At the r²SCAN+D3(BJ)-ATM level, α-quartz SiO2 (space group P3221) shows an energy difference ΔE with respect to the I41/amd phase of -59.43 meV atom⁻¹.